Computed values

We ran r²SCAN on Lu3Se2S2 (P-1) and found that its average DOS within approximately ±0.4 eV of the Fermi level is 0.222 states/eV per atom. When Cu3Ag3Sn2Sb2 (Pm) is calculated with optB88-vdW (remark: doubtful), the average DOS within approximately ±0.4 eV of the Fermi level is 0.386 states/eV per atom. We ran r²SCAN+SOC on the Nb_Si defect in B2 RuSi (1 in 16) and found that its average DOS within approximately ±0.4 eV of the Fermi level is 0.221 states/eV per atom. We ran HSE on Ga8Ge (C2/m) and found that its average DOS within approximately ±0.4 eV of the Fermi level is 0.355 states/eV per atom. When the Ni_Ir defect in L10 IrV (1 in 16) is calculated with HSE (remark: doubtful: the cells may differ in a second way, such as a distortion that only some of them made, so their differences needn't come from the stated change), the average DOS within approximately ±0.4 eV of the Fermi level is 0.592 states/eV per atom. We ran r²SCAN+rVV10 on Lu substituting for Sc (next to 1 In, 12 Ni and 3 Sc) in Sc3Ni8In (P3m1) (11.1% Lu) and found that its average DOS within approximately ±0.4 eV of the Fermi level is 0.796 states/eV per atom. We ran GGA-PBEsol on Ag3SbTe4 (Pmn21) and found that its average DOS within approximately ±0.4 eV of the Fermi level is 0.353 states/eV per atom. When the neutral V_Ir defect in Al3Ir4Hf (P4/mmm) (32-atom cell) is calculated with r²SCAN+SOC, the average DOS within approximately ±0.4 eV of the Fermi level is 0.284 states/eV per atom. When the Bi_Nb defect in Pd2Nb (Immm) (1 in 9) is calculated with HSE, the average DOS within approximately ±0.4 eV of the Fermi level is 0.514 states/eV per atom. When the neutral P_i defect in Al2NP (P-4m2) (32-atom cell) is calculated with optB88-vdW (remark: doubtful: the average over energy may be far from the value at the Fermi level itself, and can even change the other way), the average DOS within approximately ±0.4 eV of the Fermi level is 0.108 states/eV per atom. When Ga2Al2InAu3Ca2 (I212121) is calculated with r²SCAN, the average DOS within approximately ±0.4 eV of the Fermi level is 0.378 states/eV per atom and the mixing energy relative to Ca2Au3InGa4 and Ca2Au3InAl4 in the P-4m2 structure is -0.484 meV/atom. When NbTi4Zr2N7 (R-3m) is calculated with HSE, the average DOS within approximately ±0.4 eV of the Fermi level is 0.329 states/eV per atom. We ran HISS on Ag substituting for Pd (site 3 of 3) in Pd8SbP2 (C2/m) (12.5% Ag) and found that its average DOS within approximately ±0.4 eV of the Fermi level is 0.261 states/eV per atom. When AlAg (P3m1) is calculated with rev-vdW-DF2, the average DOS within approximately ±0.4 eV of the Fermi level is 0.290 states/eV per atom. When the Cd_Ga defect in Ga2Au5Ge2 (C2/m) (1 in 6) is calculated with r²SCAN+SOC, the average DOS within approximately ±0.4 eV of the Fermi level is 0.333 states/eV per atom. When the neutral Vac_Ti defect (site 2 of 2) in Mo5VTi2N4 (Pmm2) (24-atom cell) is calculated with r²SCAN, the average DOS within approximately ±0.4 eV of the Fermi level is 0.573 states/eV per atom.